At the r²SCAN level, the ScZrRuIr (110) surface in F-43m (t_film = 11.4 Å) shows a density of states N(E) averaged over approximately EF ± 0.2 eV of 0.683 states/eV per atom. According to SCAN+rVV10, Hf2PdCu in P4/mmm has a density of states N(E) averaged over approximately EF ± 0.2 eV of 0.823 states/eV per atom and a mean Fermi speed of 3.497 10⁵ m/s. At the HSE06 level, the CaPt6B2 (10-11) surface in P6/mmm (t_film = 10.8 Å) shows a density of states N(E) averaged over approximately EF ± 0.2 eV of 0.356 states/eV per atom. According to LDA, molybdenum diarsenide (MoAs2) in C2/m has a density of states N(E) averaged over approximately EF ± 0.2 eV of 0.372 states/eV per atom. At the PBEsol level, AgIn5Sb in I4mm shows a density of states N(E) averaged over approximately EF ± 0.2 eV of 0.472 states/eV per atom. According to HSE06, the SrAu2Cu (10-10) surface in R-3m (t_film = 10.2 Å) has a density of states N(E) averaged over approximately EF ± 0.2 eV of 0.274 states/eV per atom. At the PBEsol level, the PtNi2Cu3 (11-20) surface in P3m1 (t_film = 7.8 Å) shows a density of states N(E) averaged over approximately EF ± 0.2 eV of 1.038 states/eV per atom, an electron spin polarization in an energy window around EF of -46.48 % and a largest local magnetic moment (spin contribution) of 0.680 μ_B. According to vdW-DF-cx, Ti2MoGa2 in P4/mbm has a density of states N(E) averaged over approximately EF ± 0.2 eV of 0.662 states/eV per atom. According to r²SCAN, HfWSi2C4 in P3m1 has a density of states N(E) averaged over approximately EF ± 0.2 eV of 0.300 states/eV per atom. According to r²SCAN, the (11-20) surface of Ru3RhPt2 in P3m1 (8.1 Å film) has a density of states N(E) averaged over approximately EF ± 0.2 eV of 1.438 states/eV per atom. According to mBEEF, the TaSiP (100) surface in P4/nmm (t_film = 10.2 Å) has a density of states N(E) averaged over approximately EF ± 0.2 eV of 0.262 states/eV per atom. At the r2SCAN+SOC level, V2WRh in P4/mmm shows a density of states N(E) averaged over approximately EF ± 0.2 eV of 1.075 states/eV per atom.